First-principles data

4H-silicon carbide, complex of interstitial O and interstitial H (O_i–H_i), net spin 1 μB at charge 0 and 0 μB at charge -1, in a metastable form at charge 0 by DD-r2SCAN (remark: one charge is never the lowest (negative U); from an extrapolated curve; such barriers missed their lab check, and real ones can be far lower) → classical hole trapping barrier from configuration-coordinate potential energy curves, defect charge -1 before capture 0.08 eV
rutile titanium dioxide [P4_2/mnm, tetragonal], substitutional Ni on the Ti site (NiTi), net spin 0 μB at charge 0 and 1 μB at charge -1 by DD-r2SCAN (remark: the same atoms are lower as another defect; the spin is unsure; a lower electronic state was found; depends on the cell's size; the host also self-traps holes; such barriers missed their lab check, and real ones can be far lower) → classical hole trapping barrier from configuration-coordinate potential energy curves, defect charge -1 before capture 0.06 eV, Marcus barrier for valence-band hole capture by the -1 charge state 0.06 eV